gas-phase dissociative ionization e⁻ + OsCp → Os + Cp⁺ + 2 e⁻ by PBE0-D3(BJ)//ωB97X-D3(BJ) (remark: not checked against measurements; a structure keeps a stray imaginary mode) -> thermochemical threshold energy at 0 K 11.72 eV